DFT results

the study of doping limits (r2SCAN, against HSE06's band edges) predicts that Ba$_{2}$Ti$_{11}$O$_{24}$ in P$\bar{1}$ has a n-type doping limit below the conduction-band bottom of -0.14 eV.

r2SCAN meta-GGA predicts that Zn$_{3}$(BO$_{3}$)(PO$_{4}$) (zinc borate phosphate) in Pna2$_{1}$ has a density of 4.58 g/cm³, an energy above competing phases of 14 meV/atom and a cohesive energy of 4.93 eV/atom. As measured, Zn3(BO3)(PO4) (β, hexagonal, P-6) has a density of 4.301 g/cm³ (calculated from X-ray cell).

r2SCAN+rVV10 predicts that Rh$_{2}$NbIn in Fm$\bar{3}$m has a formation energy of -0.45 eV per atom.

r2SCAN meta-GGA gives GdMoO$_{4}$Cl in C2/m (remark: the magnetic order is undecided) a largest atomic moment of 6.88 μB, a magnetisation of 0.00 T and a lead of parallel spins over the best other order of 0.0 meV per magnetic atom.

r2SCAN meta-GGA predicts that Mg$_{2}$TaIr$_{3}$ in P$\bar{3}$m1 has a mean surface energy of the equilibrium shape of 2.36 J/m², a share of the equilibrium shape on its main form of face of 27.8 %, a flatness of the equilibrium shape of 1.04, an elongation of the equilibrium shape of 1, a sphericity of the equilibrium shape of 0.96 and a formation energy of a 5 nm particle of -0.376 eV per atom.

r2SCAN meta-GGA predicts that PdAu$_{3}$(112) surface in I4/mmm has a work function of 5.20 eV.

r2SCAN meta-GGA predicts that Ca$_{7}$Al$_{3}$N$_{2}$(100) surface in Cmmm has an adsorption energy of whole H2 in r2SCAN of -0.06 eV.

r2SCAN+rVV10 predicts that the (110) surface of Pt3SnBi2 in Cmcm has a surface energy of 0.99 J/m².

the Bethe-Salpeter equation (on r2SCAN's bands) gives Sc$_{15}$In$_{32}$SbO$_{72}$ in P3 (gap: HSE06) a binding energy of the lowest singlet exciton by the Bethe-Salpeter equation of 0.303 eV.

r2SCAN+rVV10 gives Ca$_{4}$As$_{2}$Te(100) surface in I$\bar{4}$2d (remark: may be polar) a surface energy of 1.02 J/m².

r2SCAN+rVV10 gives ScO$_{2}$ (scandium dioxide) in C2/m a magnetic moment of 0.00 μB per atom.

r2SCAN meta-GGA gives SrLaGa$_{4}$(10$\bar{1}$2) surface in P6/mmm a surface energy of 0.92 J/m².

r2SCAN+rVV10 gives Hg$_{4}$CdS$_{5}$ in I$\bar{4}$m2 a formation energy of -0.32 eV per atom.

r2SCAN meta-GGA predicts that ScNiGa in C2/m has a density of 6.12 g/cm³, an energy above competing phases of 54 meV/atom, a cohesive energy of 4.47 eV/atom and a states at Fermi level of 0.61 per eV per atom.

r2SCAN+U gives Ni$_{8}$Co$_{3}$Ge(PO$_{4}$)$_{8}$ in P1 a formation energy of -1.98 eV per atom.

r2SCAN meta-GGA predicts that MnCoGa in P3m1 (remark: 64% if the elements aren't told apart) has a share of the equilibrium shape on its main form of face of 35 %.